DFT results

compound; space group; system; theory; remark; result
α-GaN; -; Mo interstitial, charge +3, spin 3/2, about Cs symmetry, nucleus: Mo with 6 N at 2.04 to 2.45 Å and 5 Ga at 2.44 to 2.69 Å, part of the defect and with the most spin; HSE06; not checked against measurements; "C_Q(⁹⁵Mo) 0.89 MHz; quadrupole asymmetry parameter 0.04"
bixbyite In2O3; No. 206; Mo incorporated on the In sublattice next to the F interstitial, charge 0, spin 1, on the In site with 6 O at a mean 2.19 Å, about C1 symmetry, nucleus: Mo with 6 O at 1.96 to 2.17 Å and 1 F at 2.07 Å, part of the defect and with the most spin; r²SCAN on HSE06 geometries; not checked against measurements; C_Q(⁹⁵Mo) -5.49 MHz